Calculated properties

Calculations on the (011) face of Co₄Ge₃As [Pm] with RPBE (remark: on the GeAs side of (011), nearest to Co) yield an Ea(H₂(g) dissociative adsorption, RPBE) of 0.17 eV. With RPBE, we obtain for the (011) face of orthorhombic NiGe (remark: on (011), next to Ni) an Ea(H₂(g) dissociative adsorption, RPBE) of 0.57 eV, a DFT-RPBE transition state energy for dissociative chemisorption of H₂ of 0.57 eV and a DFT-RPBE energy of side-by-side H₂ dissociation products of 0.16 eV. Calculations on the (010) face of CdCo₈MgB₈ [P2/c] with RPBE (remark: on (010), next to Cd and Mg) yield an Ea(H₂(g) dissociative adsorption, RPBE) of 0.98 eV, a DFT-RPBE transition state energy for dissociative chemisorption of H₂ of 0.98 eV and a DFT-RPBE energy of side-by-side H₂ dissociation products of 0.10 eV. Calculations on the (110) face of Sc₅Ge₂S₃ [I4/mmm] with RPBE (remark: on (110), next to Ge and Sc) yield an Ea(H₂(g) dissociative adsorption, RPBE) of 0.73 eV, a dissociation barrier of adsorbed H₂ (RPBE) of 0.80 eV, a DFT-RPBE transition state energy for dissociative chemisorption of H₂ of 0.73 eV and a DFT-RPBE energy of side-by-side H₂ dissociation products of 0.68 eV.